DFT results

| compound | symmetry | functional | calculated direct band gap [eV] | calculated band gap including spin-orbit coupling [eV] |
|---|---|---|---|---|
| AgZnInTe3 | Cm | r2SCAN+rVV10 | 0.57 | 0.45 |